Simulation summary

Q: What does isotropic Eliashberg theory in r2SCAN give for Hf2SiAs3 [P-4m2, No. 115]?
A: The isotropic Eliashberg Tc (r2SCAN) is 0.7 K.

Q: What does isotropic Eliashberg theory in r2SCAN give for ordered Hf0.5Zr2.5Zn2 [P4/mmm, No. 123]?
A: The isotropic Eliashberg Tc (r2SCAN) is 2.2 K.